Computed values

MoPtCo (P21/m) was studied in LDA, where its DOS within ~0.2 eV of EF equals 0.981 states/eV per atom, its degree of spin polarisation around EF equals -12.75 % and its highest spin moment of any atom equals 0.352 μ_B.
Within PET-MAD-S 1.6 (machine-learned potential), SrLiBi (P-6m2) is found to have an elastic stiffness constant C44 of 13.57 GPa, a Voigt-Reuss-Hill Poisson ratio ν_VRH of 0.218, a longitudinal sound velocity vl (polycrystalline) of 3.157 km/s, a polycrystalline shear wave velocity of 1.895 km/s and a Debye temperature ΘD from the average sound velocity of 200.2 K.
Within MACE-MPA-0 (machine-learned potential), Ta2Au (Fmmm) is found to have a cell volume per atom of 18.1 Å³/atom.
ScTiHf2Pd12 (I4/mmm) (-1.5% strain along [100], no Poisson relaxation) was studied in HSE06, where its DOS within ~0.4 eV of EF equals 0.086 states/eV per atom.
Within HSE06, CaZrSO6 (P312) (remark: doubtful) is found to have a directionally averaged hole effective mass (harmonic mean) of 3.585 m₀.
CoIrF6 (R-3) was studied in GAM, where its DOS within ~0.4 eV of EF equals 0.691 states/eV per atom, its degree of spin polarisation around EF equals -82.21 % and its highest spin moment of any atom equals 2.839 μ_B.
Within r²SCAN, MgPtGa (I4mm) is found to have a cell volume per atom of 15.7 Å³/atom.
C16H4F6P2O2 (P-1) was studied in r2SCAN+D3(BJ), where its calculated bandgap energy equals 1.54 eV.